PBEsol ΔSCF on r2SCAN+rVV10 geometries predicts that a Br atom (bonded to H, and to Al of the surface; donating an H bond to F) of intact adsorbed HBr on AlN(0001) with 0.75 F per top-layer Al atom (coverage 1.00 × 10¹⁴ cm⁻²) (remark: not checked against measurements; the slab has an unscreened polarization field; at best metastable, as a reacted form is lower; a bond of the surface opens) has a ΔBE(Br 3d5/2) vs. Br bonded to H in HBr(g) of -0.58 eV. TASK predicts that extra O atom at an interstitial site near the amorphous Al$_{2}$O$_{3}$/amorphous SiO$_{2}$ interface (interface 1, 2.6 Å inside the a-Al$_{2}$O$_{3}$, the +1 charge state binding to 1 Al and 1 Si, the -2 state to 1 Al and 1 Si) (remark: one site in one model; includes a wider rearrangement of the stack; the defect moves or rebonds away from this site; not converged with the cell's size; an unsure charge correction; its depth differs with its charge; the same calculation in HSE06 missed its lab check) has an effective U for charge state -1 of 0.40 eV. PBEsol on HSE06 geometries predicts that the $\mathrm{In_{Ga}}$-$\mathrm{Mn_{Ga}}$ associate in GaN (gallium nitride) (charge +1, spin 3/2, about C1 symmetry, nucleus: Ga with 4 N at 1.93 to 2.00 Å, 3.15 Å from the atom with the most spin) (remark: the isotropic part lacks core polarization) has a Fermi contact term for ⁶⁹Ga of 23.0 MHz and a Ga-69 dipolar hyperfine constant A$_{dip}$ (A∥ = A$_{iso}$ + 2A_dip) of 1.42 MHz. optB86b-vdW on r2SCAN geometries gives vanadium diffusing by the vacancy mechanism in RuSi (ruthenium monosilicide) in Pm$\bar{3}$m, #221 (substitutional on the Ru site, paired with V_Ru) (remark: the same calculation in r2SCAN missed its lab check; an upper bound) a Q at fixed vacancy concentration of 3.21 eV. DD-PBE0 on r2SCAN geometries gives the Ag interstitial defect in hydrogenated a-C with 36 at.% H (in charge state +1, E$_{F}$ = (E$_{VBM}$ + E$_{CBM}$)/2, averaged over the most favourable site per cell) (remark: not checked against measurements; the glass is a bond-switching model) a solution energy (atomic Ag reference) of -0.05 eV. LAK on r2SCAN geometries predicts that 3C-SiC (F-43m) with O on 3.12% of the C sites (1.5×10²¹ cm⁻³) (periodic array of neutral dopants, at the undoped r2SCAN lattice, site symmetry 3m, no spin-orbit coupling) (remark: the same calculation in HSE06 missed its lab check; another form is close in energy, and other methods may prefer it) has a calculated ΔE$_{g}$ on doping (host-like band edges) of -0.050 eV. HSE gives a vacancy on the Si site near the SiO$_{2}$-on-4H-SiC(1$\bar{1}$00) interface (1.9 Å inside the 4H-SiC as measured from interface 1, site with 4 bonds to C) (remark: one site in one model; this method missed its lab check) an isotropic C$\bar{1}$3 hyperfine parameter of the atom with the largest spin population, charge -2 of 65.6 MHz. DD-PBE0 on HSE06 geometries gives La on Al's site next to Y on Al's site in alpha-Al2O3 in R-3c (charge -1, spin 1/2, about C1 symmetry, nucleus: O with 3 Al at 1.80 to 2.00 Å and 1 La at 2.43 Å, 3.09 Å from the atom with the most spin) an a$_{iso}$(¹⁷O) of -58.0 MHz, an electron–nuclear dipolar coupling constant T for ¹⁷O (A∥ = A$_{iso}$ + 2T) of -3.78 MHz, a ¹⁷O NQCC of 3.71 MHz and a net unpaired spin inside the atomic Voronoi polyhedron of 0.065 electrons. LAK on r2SCAN geometries predicts that a Ga atom (bonded to 5 O; 2.33 Å from the defect) at an O vacancy (charge 0; the missing O was bonded to 4 Ga; nearest metals Ga at 1.5 Å, Ga at 2.0 Å, Ga at 2.3 Å, Ga at 2.4 Å and Ga at 3.3 Å) in amorphous In-Ga-O with In:Ga = 1:5 (remark: such values missed their lab check; a learned potential made the glass) has a ⁷¹Ga quadrupolar coupling constant C_Q of -14.7 MHz. r2SCAN-D4//rev-vdW-DF2 predicts that solid Ga2(C7H17N2O)2(Me)4 (C7H17N2O has SMILES CN(C)CC([O-])CN(C)C) (molecular crystal, P$\bar{1}$, 1 formula unit per primitive cell, model packing from the In analogue (not observed), disordered crystal approximated by an ordered cell) (remark: the same calculation in rev-vdW-DF2 missed its lab check on differences between like compounds; melting and decomposition are ignored; this method overstates metal-organics' vapor pressures, on average over tenfold) has a log10 of the 25 °C saturation vapor pressure in Pa of -2.3, a log10 of the 75 °C saturation vapor pressure in Pa of 0.5, a log10 of the 125 °C saturation vapor pressure in Pa of 2.6, a log10 of the 175 °C saturation vapor pressure in Pa of 4.2 and a subl. temp. (VP = 1 mmHg) of 386 K. r²SCAN gives V_O+N near the interface of the HfO$_{2}$/SiO$_{2}$/Si(001) stack (0.1 Å deep in a-SiO$_{2}$ from interface 1 (top (001) surface of Si)) (remark: one site in one model; one charge is only metastable; the same calculation in HSE06 missed its lab check) an E$_{t}$ − E$_{v}$ (+1/0), Si of -0.09 eV. harmonic transition-state theory on optB88-vdW//rev-vdW-DF2 gives the reaction Co(PF3)3* → Co(PF3)2* + PF3* on Co(0001) (remark: the same calculation in rev-vdW-DF2 missed its lab check on barriers; a bond is so stretched that an adsorbate may be little more than its pieces; a ligand is bound by another atom than usual) a base-10 logarithm of the forward reaction rate constant in s⁻¹ at 200 °C of 8.4, a base-10 logarithm of the forward reaction rate constant in s⁻¹ at 300 °C of 9.1, a base-10 logarithm of the forward reaction rate constant in s⁻¹ at 400 °C of 9.6 and a log10 of the site-normalized backward rate constant in s⁻¹ at unit coverages, 300 °C of 7.6. DFT-LDA predicts that O-deficient orthorhombic Pca2_1 Hf$_{0.5}$Zr$_{0.5}$O$_{2}$ with uncompensated vacancies on 1.56% of the O sites ((111) film, ε$_{xx}$ = ε$_{yy}$ = -2%, single SQS cell (Hf$_{16}$Zr$_{16}$O$_{63}$), lowest unconstrained switching pathway found, 32 f.u. switched) (remark: not checked against measurements; a path that begins at a vacancy wasn't tried) has a ΔE$_{sw}$ (switching barrier) of 26.9 meV per formula unit. DD-r2SCAN predicts that the $\mathrm{C_{O}}$-$\mathrm{Zn_{Ga}}$ associate in β-gallium oxide in C2/m, #12 (ground-state configuration in each charge state) (remark: the pair may not be bound; its two charges lie on unlike sites or axes; not checked against measurements) has a (-/0) defect level above the top of the valence band of 3.85 eV, a pressure dependence of the (0/-1) level above E$_{V}$, d(E$_{T}$ − E$_{V}$)/dP of 7 meV/GPa and a ∂(E$_{CBM}$ − ε(0/-1))/∂P of 38 meV/GPa. r2SCAN with semicore states gives an O atom (bonded to 1 In and 3 Zn at 1.94 to 2.16 Å) in amorphous In-Zn-O with In:Zn = 1:5 (quenched sample no. 4, free of defects) (remark: such values missed their lab check; a learned potential made the glass) a ¹⁷O quadrupolar coupling constant C_Q of -2.67 MHz. DD-RSH-CAM predicts that a $\mathrm{Ru_{i}}$ center in magnesium aluminate spinel in Fd$\bar{3}$m, #227 (remark: a lower state may be missing; this method missed its lab check) has a minimum stable charge state of -2 e.